Simulation summary

Task: estimate the r²SCAN+rVV10//rev-vdW-DF2 result for the elementary step SiBr₂Cl* + * → SiBr₂* + Cl* on NbSi₂(101̄2) with Si termination (remark: the same calculation in rev-vdW-DF2 missed its lab check).
Answer: activation barrier from the adsorbed reactant 0.23 eV

Task: estimate the rev-vdW-DF2 result for the reaction star-C4* → CCC* + C* on Al/Ni-terminated NiAl(110) (star-C4: three bare carbon atoms around a fourth) (remark: this method missed its lab check).
Answer: activation barrier from the adsorbed reactant 0.76 eV

Q: What does rev-vdW-DF2 give for the reaction MoO2Br* → MoO2* + Br* on Mo/N-terminated β-Mo2N(001) (remark: this method missed its lab check; the barrier may be too low, as DFT didn't follow the whole path)?
A: The activation barrier from the adsorbed reactant is 0.58 eV.

Q: What does RPBE//rev-vdW-DF2 give for HfNCl₃* → HfNCl₂* + Cl* on Hf/N-terminated HfN(100) (remark: the program warned about an electronic state)?
A: The activation barrier from the adsorbed reactant is 0.58 eV.

Task: estimate the RPBE//rev-vdW-DF2 result for the reaction RhO(hfac)* → RhO* + hfac* on Rh(111) (hfac: hexafluoroacetylacetonate).
Answer: activation barrier from the adsorbed reactant 0.91 eV

Task: estimate the RPBE//rev-vdW-DF2 result for cyclo[CCHCHCHCHCH]* → cyclo[CCCHCHCHCH]* + H* on Ir(211).
Answer: activation barrier from the adsorbed reactant 1.01 eV

Q: What does rev-vdW-DF2 give for the reaction Ru(C2H5)Cp(CO)2* → Ru(cyclo[CCHCHCHCH])(C2H5)(CO)2* + H* on Ru(0001) precovered with 1.3 (Cp) per nm² (slab cell with a surface area of 1.59 nm²) (remark: this method missed its lab check on clean surfaces' barriers)?
A: The activation barrier from the adsorbed reactant is 0.12 eV, the energy of the transition state relative to the gas-phase reactant is -2.62 eV and the energy of the transition state less that on the clean surface, both relative to the gas is 0.00 eV.

Task: estimate the optB88-vdW//rev-vdW-DF2 result for Co(CO)₄(ads) → Co(CO)₃(ads) + CO(ads) on CoSi₂(111) (Si termination, Si precoverage 16.1 nm⁻²) (slab cell with a surface area of 1.12 nm²) (remark: the same calculation in rev-vdW-DF2 missed its lab check on clean surfaces' barriers; the barrier may be too high, as the path starts above the reactants' lowest state; the top lies below the separated reactants or products).
Answer: activation barrier from the adsorbed reactant 0.71 eV, reverse activation barrier from the separately adsorbed products -0.07 eV and energy of the transition state relative to the gas-phase reactant -0.98 eV